W3MoS5TeSe2 [Pm] / GGA-PBE (remark: doubtful) / conduction-band effective mass 0.71 m0